Calculated properties

When CsLiSnBr5Cl (P1) is calculated with HSE06, the mean distance from Br to its 2 nearest neighbours is 2.694 Å.